Simulation summary

compound	symmetry	method	cell volume per atom [Å3/atom]
CaMgAu2Zn	#119	DFT (r2SCAN)	20.9
ZrPdAuAl	#186	DFT (r2SCAN)	17.7
C19H11Cl2N3O2S	#2	r²SCAN+rVV10	11.0
Sr4Pt2Cu	#166	DFT (r2SCAN)	28.5
VWIrPt	Pmmm	DFT (r2SCAN)	14.4
WNi3Pd2	#65	DFT (r2SCAN)	12.8
V2Ir5Pt	#38	DFT (r2SCAN)	13.9
CaLaAgIn	F-43m	DFT (r2SCAN)	28.3